Computed values

Crystal & Symmetry & Case & Functional & Remark & Result & measured \\
\hline
Hf4S3Se5 & Cm & 2D sheet, 2L & optB88-vdW & doubtful & electron affinity 5.19 eV & - \\
(110) NiPt2Co surface & Pmmm & 4.4 Å thick & PBE & - & surface energy 1.73 J/m2 & - \\
(001) RuS2 surface & Pnnm & 14.4 Å thick & r2SCAN & - & electron affinity 4.70 eV & - \\
Mg2ZnCd3O6 & Cm & - & PBEsol & - & volume 13.9 Å³/atom & - \\
GaIn3N4 & P-43m & - & PET-MAD-S 1.6 (machine-learned potential) & - & shear modulus (Hill average) 64.88 GPa; Young's modulus (Hill average) 170.0 GPa; energy of mixing from GaN and InN in the F-43m structure 31.16 meV/atom; Poisson's ratio (Hill average) 0.310; Vickers hardness (empirical estimate) 9.797 GPa; longitudinal speed of sound in a polycrystal 5.906 km/s & - \\
Al5P3As2 & Imm2 & - & PBEsol & - & lattice constant a 3.927 Å; lattice constant b 19.63 Å; lattice constant c 5.544 Å; density 2.934 g/cm³; mean distance to the nearest neighbour 2.384 Å; shortest distance between two atoms 2.369 Å & - \\
(110) cubic BAs surface & - & 5.1 Å thick & PBE & - & mean distance to the nearest neighbour 2.051 Å; distance between the film's outermost nuclei 3.792 Å; shortest distance between two atoms 2.037 Å & - \\
Hf8B3NO4 & R-3m & - & MACE-MPA-0 (machine-learned potential) & - & elastic Debye temperature 367.8 K & - \\
GeSi4 & R3m & point defect V_Si[0] (site 1 of 8), supercell of 40 atoms, under silicon-rich conditions & PBE & doubtful: it includes the strain energy of another functional's geometry & formation energy 2.92 eV & - \\
BaS & P63/mmc & (11-20) surface, 6.6 Å film & PBE & - & electron affinity 2.33 eV & BaS (cubic, Fm-3m): electron affinity 0.84 eV (800 K) \\
Pt7Au & Fm-3m & - & PBE & - & density of states within about 0.4 eV of the Fermi level 1.286 states/eV per atom & - \\
MoSTe & Cm & 2D sheet, 3L & HSE06@PBE & doubtful & ionization energy 4.94 eV & - \\